Computed values

formula, system, theory, remark, result
"dissociation of [Ce(H3SiO4)2(H2O)6]⁺ into [Ce(H3SiO4)2(OH)(H2O)4], H2O and H⁺ in water", "ligand, in any protonation state: silicate", PBE0-D3(BJ)/SMD//B3LYP-D4 with no outer waters and a literature proton hydration energy, the same calculation in ωB97M-V/SMD missed its lab check; the method's mean absolute error on like measurements is 4.1 log units, −log Ka at 25 °C 11.7
acid dissociation [Cd(H3SiO4)(H2O)5]⁺ ⇌ [Cd(H3SiO4)(OH)(H2O)4] + H⁺ in water, "ligand, in any protonation state: silicate", ωB97M-V/C-PCM//B3LYP-D4 with no outer waters and a literature proton hydration energy, the same calculation in ωB97M-V/SMD missed its lab check, −log Ka at 25 °C 9.9
the aqueous equilibrium [Sc(C2HO4)(H2O)5]²⁺ ⇌ [Sc(C2O4)(H2O)5]⁺ + H⁺, "ligand, in any protonation state: oxalate", r2SCAN-D4/SMD//B3LYP-D4 with no outer waters and a literature proton hydration energy, the same calculation in ωB97M-V/SMD missed its lab check; the method's mean absolute error on like measurements is 4.0 log units, −log Ka at 25 °C -4.9
"dissociation of [Pt(C3H3O4)(H2O)3]⁺ into [Pt(C3H2O4)(H2O)2], H2O and H⁺ in water", "ligand, in any protonation state: malonate", r2SCAN-D4/SMD//B3LYP-D4 with no outer waters and a literature proton hydration energy, the same calculation in ωB97M-V/SMD missed its lab check; the method's mean absolute error on like measurements is 4.0 log units; a structure keeps a stray imaginary mode, −log Ka at 25 °C -5.5
acid dissociation [Hg(C2H7NO)(H2O)3]²⁺ ⇌ [Hg(C2H7NO)(OH)]⁺ + 2 H2O + H⁺ in water, "ligand, in any protonation state: ethanolamine", LC-ωPBE-D3(BJ)/SMD//B3LYP-D4 with no outer waters and a literature proton hydration energy, the same calculation in ωB97M-V/SMD missed its lab check; the method's mean absolute error on like measurements is 4.1 log units, −log Ka at 25 °C -4.1
aqueous-phase deprotonation [Ce(C2H6O7P2)(H2O)7]²⁺ → [Ce(C2H6O7P2)(OH)(H2O)5]⁺ + H⁺ + H2O, "ligand, in any protonation state: 1-hydroxyethane-1,1-diphosphonate", ωB97M-V/C-PCM//B3LYP-D4 with no outer waters and a literature proton hydration energy, the same calculation in ωB97M-V/SMD missed its lab check, −log Ka at 25 °C -6.1
aqueous-phase deprotonation step [NbO(C2H3O2)(OH)2(H2O)2] → [NbO(C2H3O2)(OH)3(H2O)]⁻ + H⁺, "ligand, in any protonation state: acetate", PBE0-D3(BJ)/SMD//B3LYP-D4 with 12 explicit outer waters, the same calculation in ωB97M-V/SMD missed its lab check; the method's mean absolute error on like measurements is 2.2 log units, −log Ka at 25 °C 3.2
aqueous-phase deprotonation step [Au(C3H3O4)(H2O)] → [Au(C3H3O4)(OH)]⁻ + H⁺, "ligand, in any protonation state: malonate", ωB97M-V/C-PCM//B3LYP-D4 with no outer waters and a literature proton hydration energy, the same calculation in ωB97M-V/SMD missed its lab check, −log Ka at 25 °C 3.2
aqueous-phase deprotonation step [Sn(C2H4NO2)(OH)3(H2O)] → [Sn(C2H4NO2)(OH)4]⁻ + H⁺, "ligand, in any protonation state: glycinate", PBE0-D3(BJ)/SMD//B3LYP-D4 with no outer waters and a literature proton hydration energy, the same calculation in ωB97M-V/SMD missed its lab check; the method's mean absolute error on like measurements is 4.1 log units, −log Ka at 25 °C 6.5
aqueous equilibrium [Ce(C2HO4)(H2O)8]³⁺ ⇌ [Ce(C2O4)(H2O)6]²⁺ + 2 H2O + H⁺, "ligand, in any protonation state: oxalate", ωB97M-V/SMD//B3LYP-D4 with 12 explicit outer waters, this method missed its lab check; the method's mean absolute error on like measurements is 1.6 log units, −log Ka at 25 °C -7.2; standard molar Gibbs energy of reaction at 25 °C -41.2 kJ/mol
aqueous-phase deprotonation step [La(C2H5O7P2)(H2O)5] → [La(C2H4O7P2)(H2O)5]⁻ + H⁺, "ligand, in any protonation state: 1-hydroxyethane-1,1-diphosphonate", LC-ωPBE-D3(BJ)/SMD//B3LYP-D4 with no outer waters and a literature proton hydration energy, the same calculation in ωB97M-V/SMD missed its lab check; the method's mean absolute error on like measurements is 4.1 log units, −log Ka at 25 °C 12.3
aqueous-phase deprotonation step [Sn(C2O4)(H2O)2] → [Sn(C2O4)(OH)(H2O)]⁻ + H⁺, "ligand, in any protonation state: oxalate", PBE0-D3(BJ)/SMD//B3LYP-D4 with 12 explicit outer waters, the same calculation in ωB97M-V/SMD missed its lab check; the method's mean absolute error on like measurements is 2.2 log units, −log Ka at 25 °C 2.6
the aqueous equilibrium [Mn(C2H5O7P2)(H2O)4]⁻ ⇌ [Mn(C2H4O7P2)(H2O)4]²⁻ + H⁺, "ligand, in any protonation state: 1-hydroxyethane-1,1-diphosphonate", r2SCAN-D4/SMD//B3LYP-D4 with no outer waters and a literature proton hydration energy, the same calculation in ωB97M-V/SMD missed its lab check; the method's mean absolute error on like measurements is 4.0 log units, −log Ka at 25 °C 9.4
acid–base equilibrium [Ce(NO3)(H2O)7]²⁺ ⇌ H⁺ + [Ce(NO3)(OH)(H2O)6]⁺ in aqueous medium, "ligand, in any protonation state: nitrate", r2SCAN-D4/SMD//B3LYP-D4 with no outer waters and a literature proton hydration energy, "the same calculation in ωB97M-V/SMD missed its lab check; the method's mean absolute error on like measurements is 4.0 log units; Ce's f orbital was held fixed, which can move it by several kJ/mol", −log Ka at 25 °C 6.9
the aqueous equilibrium [Pb(C6H5O7)(H2O)2]⁻ ⇌ [Pb(C6H4O7)(H2O)]²⁻ + H2O + H⁺, "ligand, in any protonation state: citrate", PBE0-D3(BJ)/SMD//B3LYP-D4 with no outer waters and a literature proton hydration energy, the same calculation in ωB97M-V/SMD missed its lab check; the method's mean absolute error on like measurements is 4.1 log units, −log Ka at 25 °C 12.2
[WOF(OH)2(H2O)2] = [WOF(OH)3]⁻ + H2O + H⁺ in water, -, ωB97M-V/C-PCM//B3LYP-D4 with no outer waters and a literature proton hydration energy, the same calculation in ωB97M-V/SMD missed its lab check, −log Ka at 25 °C -1.1
the aqueous equilibrium [As(HPO4)(OH)4]⁻ ⇌ [AsO2(HPO4)(OH)]²⁻ + H2O + H⁺, "ligand, in any protonation state: phosphate", PBE0-D3(BJ)/SMD//B3LYP-D4 with 12 explicit outer waters, the same calculation in ωB97M-V/SMD missed its lab check; the method's mean absolute error on like measurements is 2.2 log units, −log Ka at 25 °C -3.0
acid dissociation [Mn(H3SiO4)(H2O)5]⁺ ⇌ [Mn(H3SiO4)(OH)(H2O)4] + H⁺ in water, "ligand, in any protonation state: silicate", ωB97M-V/SMD//B3LYP-D4 with 12 explicit outer waters, this method missed its lab check; the method's mean absolute error on like measurements is 1.6 log units, −log Ka at 25 °C 9.2; standard molar Gibbs energy of reaction at 25 °C 52.4 kJ/mol
acid dissociation [Mn(C2H7O7P2)(H2O)4]⁺ ⇌ [Mn(C2H6O7P2)(H2O)4] + H⁺ in water, "ligand, in any protonation state: 1-hydroxyethane-1,1-diphosphonate", ωB97M-V/C-PCM//B3LYP-D4 with no outer waters and a literature proton hydration energy, the same calculation in ωB97M-V/SMD missed its lab check, −log Ka at 25 °C -3.6
the aqueous equilibrium [MoO2(C6H5O2)2] + H2O ⇌ [MoO2(C6H4O2)(C6H5O2)(H2O)]⁻ + H⁺, "ligand, in any protonation state: catecholate", r2SCAN-D4/SMD//B3LYP-D4 with no outer waters and a literature proton hydration energy, the same calculation in ωB97M-V/SMD missed its lab check; the method's mean absolute error on like measurements is 4.0 log units, −log Ka at 25 °C -2.2
aqueous equilibrium [As(C2H4NO2)(OH)5]⁻ ⇌ [AsO3(C2H4NO2)]²⁻ + 2 H2O + H⁺, "ligand, in any protonation state: glycinate", PBE0-D3(BJ)/SMD//B3LYP-D4 with no outer waters and a literature proton hydration energy, the same calculation in ωB97M-V/SMD missed its lab check; the method's mean absolute error on like measurements is 4.1 log units, −log Ka at 25 °C 9.7
"dissociation of [CeF4(H2O)3]⁻ in water into [CeF4(OH)(H2O)]²⁻, H2O and H⁺", -, r2SCAN-D4/SMD//B3LYP-D4 with no outer waters and a literature proton hydration energy, "the same calculation in ωB97M-V/SMD missed its lab check; the method's mean absolute error on like measurements is 4.0 log units; Ce's f orbital was held fixed, which can move it by several kJ/mol", −log Ka at 25 °C 15.3